First-principles data

With r²SCAN, we obtain for CuMnGaS₄ (P4₁22) a dE_g/dP of 21.4 meV/GPa, a calculated band-gap deformation potential dE_g/d ln V of -1.97 eV, a calculated dE_g^dir/d ln V of -1.54 eV, a logarithmic volume derivative of the magnetic moment of 0.98 and an incompressibility K of 91.7 GPa.
Calculations on HfTi₂Fe₉ (R3̄m) with r²SCAN yield a saturation magnetisation μ_0M_s of 1.28 T and an electron spin polarisation at εF of -8 %.
With r²SCAN, we obtain for PuB₄O₈ (C2/c) an enthalpy of formation of -2.78 eV per atom.
Calculations on Ba2Ga7Ge (P-4m2) with r²SCAN yield an interband part of Im ε(ω) at a photon energy of 0.5 eV of 39, an interband part of Im ε(ω) at a photon energy of 0.75 eV of 28, an interband part of Im ε(ω) at a photon energy of 1 eV of 26, an interband part of Im ε(ω) at a photon energy of 1.25 eV of 27, an interband part of Im ε(ω) at a photon energy of 1.5 eV of 29 and an interband part of Im ε(ω) at a photon energy of 2 eV of 24.
With r²SCAN, we obtain for ScNi₄Ga (F4̄3m) (remark: metallic, and in good metals electrons carry most of the heat) a carrier thermal conductivity at 300 K according to the Wiedemann–Franz law of 18 W m⁻¹ K⁻¹, a ratio of bulk modulus to shear modulus of 2.77, a longitudinal sound velocity of 5.74 km/s, a S-wave velocity VS of 2.83 km/s, a mean sound velocity vm of 3.18 km/s, a Debye temperature θD of 407 K and a theoretical minimum κL of 1.2 W m⁻¹ K⁻¹.
With r²SCAN, we obtain for RuRh₉Pt₂ (P4/mmm) a Ru 4d projected DOS at the Fermi level (states/eV per Ru atom) of 1.22, a Rh 4d projected DOS at the Fermi level (states/eV per Rh atom) of 1.24 and a Pt 5d projected DOS at the Fermi level (states/eV per Pt atom) of 0.98.
With r²SCAN, we obtain for BaAu₂Ga (Pmmn) a nearest-neighbour Au–Ga distance of 2.70 Å and a nearest-neighbour Ba–Au distance of 3.42 Å.
With r²SCAN, we obtain for K₂NHS₂O₇ (P2₁/c) an effective mass mn* for electrons 2° away from the a axis of 0.78 mₑ, a me* (2° from c*) of 1.1 mₑ and a me* along b of 4.8 mₑ.
With r²SCAN, we obtain for Rh₃Ir₂Pt (P4/mmm) an interband part of Im ε(ω) at a photon energy of 3 eV of 16 and an interband part of Im ε(ω) at a photon energy of 5 eV of 4.1.
Calculations on Mg₃CuIn (C2/m) with r²SCAN yield an optical dielectric constant (real part, 633 nm) of -9.2 and a dielectric loss factor ε″ at 633 nm wavelength of 31.
With r²SCAN, we obtain for Ba₆Mg₇H₂₆ (Immm) a mean Bader basin volume V_Bader of Ba of 25.9 Å^3, a mean Bader basin volume V_Bader of Mg of 5.9 Å^3 and a mean Bader basin volume V_Bader of H of 12.2 Å^3.
Calculations on Er(OH)₂Cl (P2₁/m) with r²SCAN+rVV10 shifted to the HSE06 gap yield a principal refractive index at 589 nm (axis close to the bc-plane normal) of 1.78, a RI at 589 nm (along b) of 1.84 and a RI at 589 nm (6° from the c axis) of 1.85.
Calculations on AgCu₃Mn₄O₁₂ (Im3̄) with r²SCAN+U yield a shear modulus of 99.0 GPa, a modulus of elasticity of 256 GPa, a Poisson's ratio σ of 0.29, a crystal density of 6.30 g/cc, an incompressibility K of 208 GPa and an A^U of 0.00.
Calculations on tribarium tungstate (R3̄) with r²SCAN yield a nearest-neighbour W–O distance of 1.94 Å and a nearest-neighbour Ba–O distance of 2.63 Å.
Calculations on Cs₂NbO₄H (Cmc2₁) with r²SCAN yield a me* along b of 0.55 mₑ, an effective electron mass in the a direction of 0.59 mₑ and an electron m* (∥ c) of 0.59 mₑ.
With r²SCAN+rVV10, we obtain for C₂₄H₂₄BN (I4̄2m) a mean Bader basin volume V_Bader of C of 11.6 Å^3, a mean Bader basin volume V_Bader of H of 6.2 Å^3, a mean Bader basin volume V_Bader of B of 2.3 Å^3 and a mean Bader basin volume V_Bader of N of 15.7 Å^3.